First-principles data

| compound | space group | system | functional | remark | result |
|---|---|---|---|---|---|
| ZrNbB2 | C2, monoclinic | Ga_B defect (9-fold site), substitution level 1/14 | r2SCAN | - | substitution energy E_sub 1.76 eV |
| NbWS3Se | Pm, monoclinic | 2D form, 1-layer | TM | doubtful | work function φ 5.61 eV |
| ordered Hg0.8Zn0.2Se0.4Te0.6 | Imm2, orthorhombic | Se_i^× defect, supercell size: 30 atoms, reference: pure elements | MACE-MPA-0 (machine-learned potential) | - | formation energy 0.78 eV |
| BaMg2LaCo | P4/mmm | neutral Mg vacancy, 30-atom cell, from the pure elements | r2SCAN | - | formation energy 1.35 eV |
| ordered BeZn0.75Cd0.25S0.5Te1.5 | Fmm2, orthorhombic | - | HLE16 | - | theoretical VBM–CBM gap 2.37 eV |
| YCo3Cu2 | P6/mmm, hexagonal | Fe_Co defect, substitution level 1/18 | r2SCAN | - | density of states within about 0.4 eV of the Fermi energy 0.663 states/eV per atom; DOS spin polarization near E_F -44.16 %; cell spin magnetic moment 26.88 μB; maximum spin magnetic moment on a single atom 2.915 μB |
| CdGa2SnO6 | C2/c | (001) surface, 8.3 Å film | HSE06 | - | theoretical smallest direct gap 2.421 eV |
| IrO2 | Pa-3 | - | BEEF-vdW | - | density of states within about 0.4 eV of the Fermi energy 0.629 states/eV per atom |
| Hf5Fe4Ga | P4/mmm, tetragonal | - | PBEsol | without LO-TO splitting | top zone-centre optical mode 236 cm^-1 |
| HfRh2Zn | P4/mmm, tetragonal | Zn_Rh^× defect, cell size N_atoms = 32 | HSE06 | - | density of states within about 0.4 eV of the Fermi energy 0.297 states/eV per atom |
| LiCd3Ti4Al4Ga4 | Fmm2, orthorhombic | - | r²SCAN+SOC | doubtful: it includes the strain energy of another functional's geometry | ΔH_f -0.28 eV per atom |
| Cd3SeTe2 | Cc, monoclinic | Sb_Se defect, substitution level 1/6 | PBEsol | doubtful | cell spin magnetic moment 0.108 μB; maximum spin magnetic moment on a single atom 0.019 μB |
| NiNbO4 | C2/m | (001) surface, 12.2 Å film | r2SCAN | - | surface energy γ 0.53 J m-2 |
| Li4ZnN2 | R-3m, rhombohedral | (11-20) surface plane, slab thickness = 7.2 Å | r2SCAN | - | theoretical smallest direct gap 1.680 eV |
| CaZn2P2 | P-3m1, trigonal | (10-11) surface plane, slab thickness = 12.3 Å | HSE06@PBE | - | theoretical VBM–CBM gap 1.85 eV |
| CdAt3 | C2, monoclinic | V_At^× defect (site 1 of 4), 32-atom cell, Cd-rich growth conditions | HSE06 | doubtful: it includes the strain energy of another functional's geometry | formation energy 1.38 eV |
| BaGaGeH | P3m1, trigonal | (11-20) surface plane, slab thickness = 4.3 Å | HSE06 | - | theoretical VBM–CBM gap 1.05 eV |
| Bi2Si3O9 | P6_3/m, hexagonal | Cr_Bi defect, substitution level 1/4 | r2SCAN | doubtful | substitution energy E_sub -0.52 eV |
| KBaSb | P63/mmc | - | PBEsol | - | ΔH_f -0.82 eV per atom |
| Ga6PAs5 | P-4m2 | neutral P-on-As antisite (site 2 of 3), 24-atom cell, from the pure elements | LDA | doubtful: it includes the strain energy of another functional's geometry | formation energy -0.06 eV |
| Mg4Y5Ag | P4/mmm, tetragonal | - | r²SCAN+SOC | - | density of states within about 0.4 eV of the Fermi energy 0.926 states/eV per atom |
| ordered In0.625Al0.375P | Cm, monoclinic | N_P defect (site 1 of 8), substitution level 1/16 | DD-r²SCANH | - | theoretical largest gap near E_F 1.285 eV; theoretical E_LUMO − E_HOMO 1.285 eV |
| CsCl-type CoSi | Pm-3m | - | r²SCAN+rVV10 | - | density of states within about 0.4 eV of the Fermi energy 0.501 states/eV per atom; DOS spin polarization near E_F -64.40 %; maximum spin magnetic moment on a single atom 0.956 μB |
| NaCuF3 | Pnma | (001) surface, 10.7 Å film | PBEsol+U | doubtful: it includes the strain energy of another functional's geometry | surface energy γ 0.42 J m-2 |